HSE06 hybrid DFT run on ZrNbN₂ [P-6m2] (remark: doubtful) finished: Fermi-surface average of vF = 5.297 10⁵ m/s
MS-B86bl run on InCuSb [I4mm] (remark: doubtful) finished: Fermi-surface average of vF = 9.229 10⁵ m/s
r2SCAN meta-GGA run on InBi (indium bismuthide) [P4/mmm], under 2 GPa pressure (remark: doubtful) finished: Fermi-surface average of vF = 9.125 10⁵ m/s
rVV10 run on L12 Cu₃Pt, uniaxially strained by +3% along [110], zero transverse strain (remark: doubtful) finished: Fermi-surface average of vF = 5.253 10⁵ m/s
r2SCAN meta-GGA run on AlFeOsTi [F-43m], +3.6% biaxial strain in (001), no Poisson relaxation (remark: doubtful) finished: Fermi-surface average of vF = 2.574 10⁵ m/s, spin polarisation in the vicinity of the Fermi level = -52.58 %, orbital magnetic moment of the most magnetic element = 0.106 μB, elastic strain energy = 40.04 meV per atom
WC run on SnHf₂ [I4/mmm] finished: Fermi-surface average of vF = 3.369 10⁵ m/s
rVV10+U run on ZnSm₂Si [P4/mmm] finished: Fermi-surface average of vF = 3.814 10⁵ m/s, spin polarisation in the vicinity of the Fermi level = 18.65 %, highest spin moment of any atom = 5.852 μB
WC run on L12 AgPt₃, uniaxial strain ∥ [110]: -1% finished: Fermi-surface average of vF = 4.195 10⁵ m/s
r2SCAN meta-GGA run on In₂NAs [R3m], in the unit cell of In₂NSb (remark: doubtful) finished: Fermi-surface average of vF = 3.370 10⁵ m/s
r2SCAN+D3(BJ) run on TiSe₂ (titanium diselenide) [R-3m], +2.4% biaxial strain in (0001), no Poisson relaxation finished: Fermi-surface average of vF = 2.767 10⁵ m/s, elastic strain energy = 10.59 meV per atom, mean in-plane stress (negative in compression) = 3.176 GPa
r2SCAN meta-GGA run on BiTe (bismuth monotelluride) [P6₃/mmc] finished: Fermi-surface average of vF = 4.704 10⁵ m/s
HSEsol run on L10 AuCu [P4/mmm], +0.8% uniaxial strain along [110] (remark: doubtful) finished: Fermi-surface average of vF = 10.99 10⁵ m/s
r2SCAN+SOC run on LiPtSr₂ [R3m], in the unit cell of Sr₂PtZn (remark: doubtful) finished: Fermi-surface average of vF = 4.338 10⁵ m/s
DFT (PBEsol) run on AgCoLa₂ [R-3m] (remark: doubtful) finished: Fermi-surface average of vF = 3.805 10⁵ m/s
SOGGA11 run on Au₂Ba [P6/mmm] (remark: doubtful) finished: Fermi-surface average of vF = 6.958 10⁵ m/s
HSE06 hybrid DFT run on Pt₂NbLi [P4/mmm] (remark: doubtful) finished: Fermi-surface average of vF = 8.245 10⁵ m/s
v2-sregTM run on CV₂ [P-3m1], +2% biaxial strain in (11-20), no Poisson relaxation finished: Fermi-surface average of vF = 2.161 10⁵ m/s
DFT (PBEsol) run on AlGaNSb [P3m1] (remark: doubtful) finished: Fermi-surface average of vF = 5.824 10⁵ m/s
DFT-LDA run on Pt₂HfY [P4/mmm] finished: Fermi-surface average of vF = 4.677 10⁵ m/s
HSE06 hybrid DFT run on Cu₃Li [Pm-3m], in the unit cell of AuCu₃ (remark: doubtful) finished: Fermi-surface average of vF = 10.36 10⁵ m/s
HSE06 hybrid DFT run on YAs (yttrium arsenide) [Pm-3m], in the unit cell of YSb (remark: doubtful) finished: Fermi-surface average of vF = 4.851 10⁵ m/s
DFT (PBEsol) run on SnTi₃ [Pm-3m], (110) plane strained biaxially by -2.4% (remark: doubtful) finished: Fermi-surface average of vF = 1.955 10⁵ m/s
rVV10 run on CsCl-type yttrium antimonide (remark: doubtful) finished: Fermi-surface average of vF = 3.251 10⁵ m/s
DFT-LDA run on hcp rhodium [P6₃/mmc] (remark: doubtful) finished: Fermi-surface average of vF = 3.971 10⁵ m/s